DFT results

- Ba2YPaO6 in Fm-3m, #225: r²SCAN net magnetic moment μ 0.00 μ_B/atom